Computed values

Compound & Space group & System & experiment & Method & E_vac − E_CBM [eV] \\
\hline
(110) Li4C2PN3 surface & Amm2, No. 38 & 6.0 Å film & - & DFT-PBEsol & 1.71 \\
BN & F-43m & (110) surface, 11.5 Å film & BN (cubic, F-43m): electron affinity = -0.3 eV & RPBE & 4.01 \\
(110) rock-salt magnesium monoxide surface & - & 6.0 Å film & MgO (rocksalt, Fm-3m): electron affinity = 0.85 eV (300 K) & DFT-PBEsol & 2.73 \\
InN & F-43m & (110) surface, 7.0 Å film & InN (P63mc): electron affinity = 5.8 eV (approximate value) & DFT-PBEsol & 4.71 \\